Simulation summary

formula; symmetry; system; functional; remark; result; measured
BaLaGe2; Cmcm; -; GGA-PBEsol; -; DOS within ~0.2 eV of EF 0.718 states/eV per atom; -
Ni5Ir; P4/mmm; -; r²SCAN; -; "DOS within ~0.2 eV of EF 1.315 states/eV per atom; degree of spin polarisation around EF -57.41 %; maximum site-projected spin moment 0.778 μB"; -
Au8In; I4/mmm, No. 139; -1.5% uniaxial strain along [110]; GGA-PBEsol; doubtful; DOS within ~0.2 eV of EF 0.327 states/eV per atom; -
Nb3GaN; Cmcm, No. 63; +1.6% biaxial strain in the (001) plane, other dimensions held; optPBE-vdW; -; DOS within ~0.2 eV of EF 0.506 states/eV per atom; -
Ag2Sn; Cmcm, No. 63; on the lattice of Ag2Al; LDA (VWN); -; DOS within ~0.2 eV of EF 0.233 states/eV per atom; -
Mg2Ti4CN; P-3m1; -3% uniaxial strain along [0001]; rMS-RPBEl; -; "DOS within ~0.2 eV of EF 0.625 states/eV per atom; strain energy 8.728 meV per atom; σ_uniaxial (tensile > 0) -6.160 GPa"; -
Ta2RuCo3; R-3m, No. 166; -; r²SCAN; -; DOS within ~0.2 eV of EF 1.422 states/eV per atom; -
NpOSe; P4/nmm; +2.4% uniaxial strain along [100]; r²SCAN; doubtful: the cells may be in different spin or electronic states, so their differences needn't come from the stated change; "DOS within ~0.2 eV of EF 0.079 states/eV per atom; degree of spin polarisation around EF 82.79 %; maximum site-projected spin moment 3.130 μB"; -
Ni2In3; P-3m1, No. 164; +1.5% uniaxial strain along [11-20]; r²SCAN; -; "DOS within ~0.2 eV of EF 0.321 states/eV per atom; strain energy 1.573 meV per atom; σ_uniaxial (tensile > 0) 1.876 GPa"; -
WPt2S4Te2; C2/m; -; GGA-PBEsol; doubtful: a missing or small moment may come from starting with too little spin, or none; DOS within ~0.2 eV of EF 0.687 states/eV per atom; -
Hf4Ni3; P6/mmm, No. 191; on the lattice of Ta4Ni3; LDA; -; DOS within ~0.2 eV of EF 0.613 states/eV per atom; -
Co3AgAl4; P4/mmm, No. 123; at 3 GPa; HLE17; -; DOS within ~0.2 eV of EF 0.502 states/eV per atom; -
YAlCu2O2Se2; P4mm, No. 99; on the lattice of YScCu2O2Se2; GGA-PBEsol; -; DOS within ~0.2 eV of EF 0.083 states/eV per atom; -
In3BN2P2; P3m1; -1.2% biaxial strain in the (0001) plane; MS1; -; "DOS within ~0.2 eV of EF 0.096 states/eV per atom; strain energy 3.413 meV per atom; average in-plane normal stress (+ tensile, − compressive) -2.286 GPa"; -
MgTi3Co4; R-3m; -; GGA-PBEsol; -; "DOS within ~0.2 eV of EF 0.663 states/eV per atom; degree of spin polarisation around EF 34.76 %; maximum site-projected spin moment 0.632 μB"; -
Ti5Ge2Si3; P2/m, No. 10; at 3 GPa; GGA-PBEsol; doubtful; DOS within ~0.2 eV of EF 0.542 states/eV per atom; -
CdSc2Zr; P4/mmm; +2.25% biaxial strain in the (001) plane; HSE; -; "DOS within ~0.2 eV of EF 0.563 states/eV per atom; average vF 3.347 10⁵ m/s"; -
W2Ru5Ir; Amm2, No. 38; -; LDA; -; DOS within ~0.2 eV of EF 0.867 states/eV per atom; -
CoFe; Cmme; +3.38% shear strain between [010] and [100]; LDA; -; "DOS within ~0.2 eV of EF 1.294 states/eV per atom; average vF 2.526 10⁵ m/s; degree of spin polarisation around EF -49.84 %; maximum site-projected spin moment 2.321 μB"; unstrained CoFe (Pm-3m): ordered moment = 2.8 μB (for Fe, ordered alloy, approximate, neutron diffraction and magnetization)
ZrTa2NiSi4; Pmm2, No. 25; at 3 GPa; HSE12s; doubtful; DOS within ~0.2 eV of EF 0.318 states/eV per atom; -
Pd2B; Pnnm, No. 58; +0.75% biaxial strain in the (001) plane; GAM; -; DOS within ~0.2 eV of EF 0.279 states/eV per atom; -
InB2P2Sb; P3m1, No. 156; on the lattice of GaB2P2Sb; vdW-DF3-opt1; -; DOS within ~0.2 eV of EF 0.164 states/eV per atom; -
BaRh3Zn2; P6/mmm, No. 191; -1.2% biaxial strain in the (0001) plane; LDA; doubtful: the average over energy may be far from the value at the Fermi level itself, and can even change the other way; DOS within ~0.2 eV of EF 1.089 states/eV per atom; -
YSc2SiC; P4/mmm, No. 123; -; r²SCAN; -; "DOS within ~0.2 eV of EF 0.449 states/eV per atom; GH 82.40 GPa; Young's modulus (Voigt–Reuss–Hill average) 195.5 GPa; C11 245.5 GPa; C12 44.48 GPa; C13 32.13 GPa"; -
CoPtNi2Si4; Pm, No. 6; -; vdW-DF-cx; -; DOS within ~0.2 eV of EF 0.282 states/eV per atom; -
Co2Au2GaSb; P-6m2, No. 187; -; LDA; -; DOS within ~0.2 eV of EF 0.780 states/eV per atom; -
LuCr4C4; I4/m, No. 87; -; GGA-PBEsol; -; DOS within ~0.2 eV of EF 0.793 states/eV per atom; -
CaAu4In2; I4/mmm, No. 139; -3% biaxial strain in the (100) plane; GGA-PBEsol; -; "DOS within ~0.2 eV of EF 0.308 states/eV per atom; strain energy 16.56 meV per atom; average in-plane normal stress (+ tensile, − compressive) -4.732 GPa"; -
rock-salt AlP; -; -; rev-vdW-DF2; -; "DOS within ~0.2 eV of EF 0.340 states/eV per atom; average vF 6.402 10⁵ m/s"; -
Al3Te2Se2; C2/m, No. 12; on the lattice of Sc3Te2Se2; HSE; -; DOS within ~0.2 eV of EF 0.227 states/eV per atom; -
Lu2ZnSi; P4/mmm; -; LDA; doubtful; DOS within ~0.2 eV of EF 0.469 states/eV per atom; -
HfTiVSe6; P3m1; -; r2SCAN+D3(BJ); -; "DOS within ~0.2 eV of EF 0.300 states/eV per atom; degree of spin polarisation around EF 59.60 %; maximum site-projected spin moment 1.446 μB"; -